{"compound": "thortveitite-type magnesium pyroarsenate", "space_group": "C2/m", "method": "hybrid DFT (HSE06)", "calculated minimum vertical gap between the valence and conduction bands [eV]": 5.52}